Simulation summary

formula  space group  method  γ at τ_max [%]  theoretical shear strength of the (001) planes in the a direction [GPa]
Au₄Ti₅N₄  R-3m  DFT (r2SCAN)  4  1.9